Ba2PdRhSn4 in No. 38, (100)-plane biaxial strain: +3% by r2SCAN (remark: doubtful: the k-mesh, or the interpolation on it, may be too coarse) => DOS near E_F (about ±0.2 eV) 0.462 states/eV per atom
CoTe5 in No. 65 by PBEsol (remark: doubtful) => DOS near E_F (about ±0.2 eV) 0.525 states/eV per atom
Co7Ag in Fm-3m, on the lattice of Rh7Ag by r2SCAN => DOS near E_F (about ±0.2 eV) 0.997 states/eV per atom, spin polarization around the Fermi energy -69.88 %, max. atomic spin moment m_s 2.093 μB
CCoFe2Sc in No. 123 by rVV10 => DOS near E_F (about ±0.2 eV) 0.906 states/eV per atom, spin polarization around the Fermi energy -56.21 %
GeIr in No. 62 by PBEsol => DOS near E_F (about ±0.2 eV) 0.572 states/eV per atom
La3RhCd3Sn2 in P-62m, on the lattice of La3RhIn3Sn2 by BLYP => DOS near E_F (about ±0.2 eV) 0.661 states/eV per atom
AgAu5Sb in No. 123, -4.5% (100) biaxial strain, out-of-plane dimension fixed by vdW-DF => DOS near E_F (about ±0.2 eV) 0.374 states/eV per atom, strain energy 61.47 meV per atom, avg. in-plane stress (+ = tension) -11.58 GPa
Ru3Pt2NiAl2 in P4/mmm, +1.8% shear strain between [001] and [110] by HSE06 => DOS near E_F (about ±0.2 eV) 0.588 states/eV per atom
N4RuTi2Zr in No. 187 by r2SCAN => DOS near E_F (about ±0.2 eV) 0.724 states/eV per atom
Cd7Cu in Cmmm by HISS => DOS near E_F (about ±0.2 eV) 0.261 states/eV per atom
hcp titanium, under +6.75% shear between [0001] and [11-20] by LDA (remark: doubtful: the average over energy may be far from the value at the Fermi level itself, and can even change the other way) => DOS near E_F (about ±0.2 eV) 1.246 states/eV per atom
SSnZn in No. 11, lattice fixed to that of HgSnS by PBEsol => DOS near E_F (about ±0.2 eV) 0.245 states/eV per atom
NbNi2Rh2W in No. 44 by HSEsol => DOS near E_F (about ±0.2 eV) 0.792 states/eV per atom
La2YBiTe2 in Imm2, -2.4% uniaxial strain along [001] by HSE12 => DOS near E_F (about ±0.2 eV) 0.421 states/eV per atom, strain energy 3.248 meV per atom, axial stress under uniaxial loading (tensile positive) -1.337 GPa
SmCo2P2 in I4/mmm, -0.8% uniaxial strain along [001] by BEEF-vdW => DOS near E_F (about ±0.2 eV) 1.595 states/eV per atom, spin polarization around the Fermi energy 71.53 %, max. atomic spin moment m_s 5.400 μB, strain energy 0.205 meV per atom, axial stress under uniaxial loading (tensile positive) -0.450 GPa
Bi2ScSe4 in No. 166 by r2SCAN => DOS near E_F (about ±0.2 eV) 0.413 states/eV per atom
AlAs4B3 in No. 160, uniaxial strain ε = +1% along [1-100] by GFN1-xTB (tight binding) => DOS near E_F (about ±0.2 eV) 0.040 states/eV per atom, strain energy 0.857 meV per atom, axial stress under uniaxial loading (tensile positive) 1.929 GPa
chromium(II) sulfide (CrS) in No. 194, (0001)-plane biaxial strain: +2.4% by HSE06 => DOS near E_F (about ±0.2 eV) 0.560 states/eV per atom, max. atomic spin moment m_s 3.136 μB [measured: unstrained CrS (monoclinic, C2/c): ordered moment = 3.4 μB (for Cr, neutron diffraction)]
AuMgSc in No. 189 by LDA => DOS near E_F (about ±0.2 eV) 0.922 states/eV per atom
CuHf6Mo in No. 47, lattice fixed to that of Ti6MoCu by r2SCAN => DOS near E_F (about ±0.2 eV) 0.784 states/eV per atom, G_VRH 82.16 GPa, E_Hill 221.4 GPa, ν_H 0.347, longitudinal acoustic velocity (polycrystalline average) 4.705 km/s, transverse acoustic velocity v_T in polycrystalline form 2.275 km/s
Al3Se2Te2 in No. 12 by vdW-DF3-opt2 => DOS near E_F (about ±0.2 eV) 0.225 states/eV per atom
B3N2As in Fmm2, on the lattice of B3N2P by vdW-DF => DOS near E_F (about ±0.2 eV) 0.097 states/eV per atom
CrCu2GeSe4 in No. 121, (001)-plane biaxial strain: -3% by PBEsol => DOS near E_F (about ±0.2 eV) 0.531 states/eV per atom, spin polarization around the Fermi energy 46.46 %, max. atomic spin moment m_s 2.949 μB, strain energy 5.934 meV per atom, avg. in-plane stress (+ = tension) -1.401 GPa
GaInZn2 in No. 51 by PBEsol => DOS near E_F (about ±0.2 eV) 0.341 states/eV per atom
C4Mo2TaW in No. 156, pressure: 4.5 GPa by LAK => DOS near E_F (about ±0.2 eV) 0.312 states/eV per atom
AlAuB4 in No. 191, pressure: 9 GPa by HSE06 => DOS near E_F (about ±0.2 eV) 0.089 states/eV per atom
MoTa in No. 227 by PBEsol => DOS near E_F (about ±0.2 eV) 0.692 states/eV per atom, G_VRH 72.86 GPa, E_Hill 198.8 GPa, single-crystal elastic constant C11 380.4 GPa, single-crystal elastic constant C12 176.1 GPa, single-crystal elastic constant C44 57.96 GPa
S4Se2TaW2 in No. 8, under +2.25% shear between [100] and [010] by rev-vdW-DF2 => DOS near E_F (about ±0.2 eV) 0.353 states/eV per atom, strain energy 0.522 meV per atom, shearing stress 0.393 GPa
InRhU in No. 189, (0001)-plane biaxial strain: +1.5% by LDA => DOS near E_F (about ±0.2 eV) 2.321 states/eV per atom, spin polarization around the Fermi energy 61.36 %, max. atomic spin moment m_s 1.533 μB
PSb3Y4 in No. 65 by LDA => DOS near E_F (about ±0.2 eV) 0.150 states/eV per atom
Fe5Pb in No. 164, lattice fixed to that of Fe5Ge by AM05 => DOS near E_F (about ±0.2 eV) 0.781 states/eV per atom, spin polarization around the Fermi energy -18.92 %, max. atomic spin moment m_s 2.402 μB
AgCu4Ir in No. 156, uniaxial strain ε = +1% along [11-20] by r2SCAN (remark: doubtful: the average over energy may be far from the value at the Fermi level itself, and can even change the other way) => DOS near E_F (about ±0.2 eV) 0.510 states/eV per atom